Calculated properties

wurtzite aluminium nitride, aluminum-site tantalum, charge 0, spin 1, about C3v symmetry, nucleus: Al with 4 N at 1.89 to 1.97 Å, 4.62 Å from the atom with the most spin / PBEsol on HSE06 geometries / aluminum-27 nuclear quadrupole coupling eQV_zz/h 5.79 MHz / net spin within the atom's Voronoi cell 0.005 electrons
α-Al2O3 (space group R-3c), Pd on Al's site, charge -2, spin 1/2, about C1 symmetry, nucleus: Al with 6 O at 1.82 to 2.07 Å, 2.8 Å from the atom with the most spin / PBEsol on HSE06 geometries / aluminum-27 nuclear quadrupole coupling eQV_zz/h -3.24 MHz / net spin within the atom's Voronoi cell 0.000 electrons